Computed values

| crystal | symmetry | system | functional | result |
|---|---|---|---|---|
| rhombohedral Zr3CN | R-3 | (0001) face, 21.1 Å slab | GGA-PBEsol | average distance from each atom to its closest neighbor 2.227 Å; geometric slab thickness excluding atomic radii 19.57 Å; minimum interatomic distance 2.086 Å |
| rhombohedral ordered InP0.5As0.5 | R3m | (11-20) face, 8.6 Å slab | GGA-PBE | average distance from each atom to its closest neighbor 2.583 Å; geometric slab thickness excluding atomic radii 7.173 Å; minimum interatomic distance 2.549 Å |
| rhombohedral ordered In0.5Ga0.5P0.5As0.5 | R3m | (11-20) face, 8.3 Å slab | GGA-PBE | average distance from each atom to its closest neighbor 2.481 Å; geometric slab thickness excluding atomic radii 7.202 Å; minimum interatomic distance 2.366 Å |
| chromium metal (Cr) | - | (111) slab, thickness ~11 Å, Co replacing the outermost Cr atoms | GGA-PBEsol | average distance from each atom to its closest neighbor 2.347 Å; out-of-plane distance between the outermost atoms 10.17 Å; shortest interatomic distance between a substituted site and the remainder of the film 2.240 Å |
| SrLaI4 | C2/c | (001) surface, 9.3 Å film | GGA-PBE | average distance from each atom to its closest neighbor 3.267 Å; geometric slab thickness excluding atomic radii 8.369 Å; minimum interatomic distance 3.135 Å |
| tetragonal K2MgCl4 | I4/mmm | (100) face, 7.4 Å slab | GGA-PBEsol | average distance from each atom to its closest neighbor 2.629 Å; geometric slab thickness excluding atomic radii 5.448 Å; minimum interatomic distance 2.407 Å |
| epsilon-indium monoselenide | - | two-dimensional structure, layer count 1 | PBE+D3(BJ) | average distance from each atom to its closest neighbor 2.660 Å; out-of-plane distance between the outermost atoms 5.389 Å; a 4.021 Å |
| RuNi | - | (100) film, about 8 Å thick ({111} on the underlying cubic axes), with Cu for the outermost Ni | LDA | average distance from each atom to its closest neighbor 2.499 Å; out-of-plane distance between the outermost atoms 6.418 Å; shortest interatomic distance between a substituted site and the remainder of the film 2.528 Å |
| orthorhombic PbSiGe2 | Pmn21 | (100) face, 10.5 Å slab | GGA-PBE | average distance from each atom to its closest neighbor 2.510 Å; geometric slab thickness excluding atomic radii 9.508 Å; minimum interatomic distance 2.403 Å |
| rhombohedral ordered Hg0.5Zn0.5Se | R3m | (11-20) face, 4.2 Å slab | GGA-PBE | average distance from each atom to its closest neighbor 2.465 Å; geometric slab thickness excluding atomic radii 2.754 Å; minimum interatomic distance 2.400 Å |
| orthorhombic TiIrSi2 | Pmn21 | (100) face, 5.9 Å slab | GGA-PBEsol | average distance from each atom to its closest neighbor 2.452 Å; geometric slab thickness excluding atomic radii 4.179 Å; minimum interatomic distance 2.337 Å |
| potassium metal (K) | - | (001) slab, thickness ~8 Å, Li replacing the outermost K atoms | GGA-PBEsol | average distance from each atom to its closest neighbor 3.255 Å; out-of-plane distance between the outermost atoms 2.914 Å; shortest interatomic distance between a substituted site and the remainder of the film 3.936 Å |
| hexagonal MnNiGe | P63/mmc | (11-20) face, 6.1 Å slab | GGA-PBE | average distance from each atom to its closest neighbor 2.466 Å; geometric slab thickness excluding atomic radii 4.408 Å; minimum interatomic distance 2.357 Å |
| In2Te2S | Cm | (010) surface, 8.5 Å film | GGA-PBE | average distance from each atom to its closest neighbor 2.613 Å; geometric slab thickness excluding atomic radii 8.549 Å; minimum interatomic distance 2.419 Å |
| orthorhombic ordered Ga0.8Al0.2P | Imm2 | (100) face, 3.9 Å slab | GGA-PBE | average distance from each atom to its closest neighbor 2.303 Å; geometric slab thickness excluding atomic radii 2.350 Å; minimum interatomic distance 2.302 Å |
| Au | - | (111) film, about 12 Å thick, with Cu for the outermost Au | GGA-PBE | average distance from each atom to its closest neighbor 2.708 Å; out-of-plane distance between the outermost atoms 8.842 Å; shortest interatomic distance between a substituted site and the remainder of the film 2.651 Å |